Q: What does PBE0-D3(BJ)/SMD//B3LYP-D4 give for the breaking of the Si-O bond of Si(OH)2-O by H3PO4 under aqueous conditions in strained SiO2 modeled as the cyclic cluster Si(OH)2O(SiH2O) (3 additional explicit H₂O, etchant at 1 mol L⁻¹, alternative pathway (associative) rather than the lowest found) (remark: this method missed its lab check)?
A: The largest free energy barrier at 25 °C measured from the reactants or any preceding minimum is 38.9 kJ mol⁻¹.

Task: estimate the ωB97X-D3(BJ) result for gaseous ZnCl2(NCMe)⁺ (doublet, cation of: (acetonitrile)dichlorozinc).
Answer: center–ligand internuclear distance R(Zn–Cl) 2.201 Å, Zn-N internuclear distance 1.911 Å, ∠Cl–Zn–Cl 76 degrees and chlorine–zinc–nitrogen angle 142 degrees

Task: estimate the rev-vdW-DF2 result for PF3 adsorbed on (100)-oriented CoSi with Co/Si termination after predeposition of 15.4 Si atoms/nm² (1.17 nm² surface supercell).
Answer: Bader charge on the adsorbate (net) -0.76 e, work function change upon adsorption, ΔΦ 0.50 eV and highest harmonic wavenumber of the adsorbate 760 cm^-1

Q: What does a collision-limit estimate on CCSD(T)//PBE0-D3(BJ) give for the gas-phase reaction Fe(CO)4(PEt3) → Fe(CO)4 + PEt3 (remark: not checked against measurements; a ground state's spin is unsure; a large T1 diagnostic)?
A: The log10 of an upper bound on the high-pressure rate constant in s⁻¹ at 200 °C is -6.4, the log10 of an upper bound on the high-pressure rate constant in s⁻¹ at 300 °C is -1.6 and the log10 of an upper bound on the high-pressure rate constant in s⁻¹ at 400 °C is 1.8.

Q: What does transition-state theory on HSE06-D3(BJ)//r2SCAN+rVV10 give for the reaction PH3(g) → PH2* + H* (dissociative adsorption) at facing atoms of two dimer rows (bare Si and bare Si) on unpassivated, adsorbate-free Si(001) surface, 2×1 (surface cell area 2.36 nm²) (remark: r2SCAN+rVV10 missed its lab check on barriers; a state with two lone dangling bonds may have a lower, spin-polarized form)?
A: The log10 k (s⁻¹) for barrier crossing from the adsorbed state, 400 °C is 9.6, the log10 k (s⁻¹) for barrier crossing from the adsorbed state, 600 °C is 10.3, the log10 k (s⁻¹) for barrier crossing from the adsorbed state, 800 °C is 10.7 and the log10 k (s⁻¹) for barrier crossing from the adsorbed state, 1000 °C is 11.0.

Task: estimate the PBEsol result for the band of the antisymmetric Si-N stretch of N bonded to Hf and two Si (one mode per cell) at the reacting site after the step N-HfCl3* + NH3 → N-HfCl2(NH2)* + HCl (earlier: HfCl4 binds at N-H and loses Cl as HCl) on β-Si3N4(0001) with 6.0 NH2 and 6.0 NH per nm² (1.5 nm² cell) (remark: such values missed their lab check in r2SCAN+rVV10; the product may have lower forms).
Answer: harmonic wavenumber 1051 cm^-1

Q: What does ωB97M-V/C-PCM//B3LYP-D4 give for the aqueous cleavage of the Ge-H bond of GeH(SiH3)F-H (a cluster model of SiGe) by water (3 further explicit waters, in pure water, associative path) (remark: this method missed its lab check; ωB97M-V's barriers for Ge and SiGe are far above those from measured etch rates)?
A: The largest free energy barrier at 25 °C measured from the reactants or any preceding minimum is 142.4 kJ mol⁻¹ and the log10 of the reaction rate per bond in 1/s from the Eyring equation for pure water at 25 °C is -12.2.

Q: What does r2SCAN-D4/SMD//B3LYP-D4 give for the aqueous cleavage of the Si-O bond of Si(CH3)(OH)2-OSiH3 (a cluster model of a low-k organosilicate) by water (helped by NH4⁺) (microsolvated by 3 extra waters, 1 mol/L etchant, associative route) (remark: this method missed its lab check; the change with temperature is unreliable)?
A: The lg(k/s⁻¹) per bond from Eyring theory at 80 °C and c(etchant) = 1 mol/L is -3.0.

Q: What does RPBE give for an ordered alloy with Sc on 1 of 4 Al sites in aluminium nitride (P6_3mc, hexagonal) (wurtzite, charge-neutral Al3ScN4 cell, space group P3m1, Sc occupying entire (0001) planes, (10-10)[-12-10] shear with all other stress components relaxed) (remark: not checked against measurements; earlier instabilities weren't tested)?
A: The τ_ideal (true shear stress, first peak) is 12.9 GPa, the γ_eng at τ_peak is 21 % and the Δτ_ideal/τ_ideal(pure host) is -28.5 %.

Task: estimate the PBEsol result for Hf-doped anatase TiO2 (1 Hf replacing Ti per 16 f.u.) (fully optimized at 0 GPa, space group P-4m2, anatase prototype axes, a ≤ b) (remark: not checked against measurements).
Answer: lattice parameter along the a axis 3.783 Å, lattice parameter b 3.783 Å, cell parameter along the c axis 9.628 Å and V/Z 34.44 Å3

Task: estimate the r2SCAN-D4//ωB97X-D3(BJ) result for dissociative ionization of gas-phase IrCl2 by electron impact to give IrCl⁺ + Cl + 2e⁻ (remark: not checked against measurements).
Answer: thermochemical onset at 0 K 13.23 eV

Q: What does r2SCAN-D4//ωB97X-D3(BJ) give for the reactant complex (RC) for Si(CH3)3(OCH3) + Si(OOH)(OSiH3)3 → Si(CH3)3(OOSi(OSiH3)3) + CH3OH (gas phase) (singlet; second reactant: a molecular model of a hydroperoxide; surface modeled: silica) (remark: not checked against measurements)?
A: The H_rel (298 K, separated reactants as zero) is -46.4 kJ mol⁻¹.